Relaxed structures from a DFT study of Na on Sr's site next to Na on Sr's site in SrTiO3 (I4/mcm)

They can include metastable forms, forms that only their symmetry keeps from distorting, and reference structures, such as a clean host or a free molecule. Many lattices were held, and may come from another functional. Learned potentials proposed many of the starting structures, and made any amorphous part.

A supercell with the defect (2 Na, 78 O, 24 Sr and 26 Ti atoms, charge -1, net moment 1 μB), relaxed in HSE06:
130
Lattice="11.0356 -5.5178 0 8.2767 8.2767 3.913 -2.7588 2.759 11.7386" pbc="T T T"
Sr 11.085 -2.763 1.949
Sr 2.793 -0.012 1.946
O 8.195 -2.672 2.017
O 5.565 -0.079 2.018
O 11.082 -0.074 2.025
Sr 8.314 0.005 1.959
O 2.696 2.83 2.017
Sr 5.57 2.751 1.956
O 9.626 6.883 3.841
O 9.588 -4.174 3.852
Ti 8.34 -2.768 3.88
Ti 5.573 -0.004 3.895
Ti 11.086 0.013 3.876
O 4.073 1.326 3.874
O 9.602 1.334 3.888
O 15.118 1.338 3.871
O 1.315 1.408 3.947
Ti 2.807 2.754 3.891
Ti 8.332 2.793 3.893
Ti 13.85 2.76 3.875
Ti 5.604 5.514 3.91
Ti 11.087 5.516 3.883
O 6.832 6.937 3.925
O 4.162 -1.441 3.974
O 9.671 -1.425 3.988
O 6.834 1.402 3.963
O 12.357 1.409 3.969
O 4.151 4.084 3.992
O 9.687 4.082 3.967
O 15.188 4.099 3.993
O 6.907 4.155 4.04
O 6.911 -1.347 4.072
O 12.434 -1.349 4.057
O 12.433 4.168 4.076
Sr 11.059 -2.729 5.826
Sr 2.781 0.002 5.849
Na 8.386 5.544 5.759
O 8.322 -2.858 5.939
Sr 8.301 0.031 5.854
Sr 13.831 0.01 5.857
O 5.431 0.059 5.936
O 10.975 0.05 5.939
O 8.315 2.645 5.935
O 2.792 2.657 5.934
O 13.844 2.661 5.936
Sr 16.608 2.742 5.856
Sr 5.559 2.785 5.852
Sr 11.053 2.783 5.853
Sr 13.822 5.517 5.865
O 5.421 5.578 5.93
O 10.981 5.585 5.935
O 8.327 8.207 5.929
Ti 8.258 -2.697 7.804
O 6.79 -1.48 7.782
Ti 11.044 0.038 7.798
Ti 5.536 0.067 7.809
Ti 2.794 2.804 7.804
Ti 8.317 2.849 7.779
Ti 13.842 2.763 7.79
O 1.286 4.016 7.799
O 6.8 4.036 7.803
O 12.361 4.068 7.775
Ti 5.618 5.549 7.785
Ti 11.048 5.529 7.777
Ti 8.35 8.229 7.786
O 9.562 -1.339 7.87
O 1.455 1.214 7.909
O 6.936 1.281 7.896
O 12.455 1.291 7.906
O 9.629 4.133 7.876
O 4.049 4.167 7.863
O 15.116 4.165 7.87
O 6.893 6.874 7.9
O 4.197 1.426 7.987
O 9.7 1.4 7.968
O 15.202 1.406 7.976
O 9.707 6.951 7.998
Na 8.311 5.496 9.564
Sr 11.066 2.76 9.743
Sr 13.825 5.518 9.734
Sr 5.547 8.27 9.74
O 8.199 -2.673 9.848
O 5.562 -0.097 9.848
O 11.075 -0.089 9.849
Sr 2.811 0.028 9.825
Sr 8.314 0.029 9.787
Sr 0.031 2.783 9.799
O 2.687 2.815 9.846
Sr 5.567 2.781 9.776
O 8.216 2.785 9.844
O 5.533 5.429 9.845
O 11.15 5.399 9.846
Sr 2.808 5.524 9.77
O 8.175 8.413 9.842
O 13.733 2.826 9.854
Ti 5.589 0 11.726
Ti 11.092 0.009 11.719
O 4.095 1.35 11.7
O 9.631 1.372 11.712
Ti -2.695 2.741 11.727
Ti 13.885 2.735 11.721
Ti 2.818 2.768 11.72
Ti 8.328 2.794 11.677
Ti 11.139 5.447 11.684
Ti 5.617 5.502 11.683
O 4.116 6.858 11.706
O 9.614 6.852 11.678
Ti 8.218 8.374 11.684
O 9.663 -1.406 11.815
O 1.336 1.4 11.79
O 6.863 1.394 11.784
O 12.384 1.397 11.781
O 4.15 4.103 11.81
O 9.671 4.134 11.829
O 15.221 4.065 11.829
O 6.89 6.911 11.804
O 12.264 6.962 11.799
O 6.904 -1.351 11.904
O 6.888 4.128 11.909
O 1.389 4.161 11.887
O 12.462 4.169 11.914
O 6.939 9.701 11.921
Sr 11.087 2.738 13.706
Sr 8.308 5.518 13.695
Sr 13.836 5.519 13.715
Sr 5.547 8.276 13.718
O 13.837 2.659 13.762
O 5.457 5.58 13.764
O 10.956 5.59 13.766
O 8.333 8.178 13.766
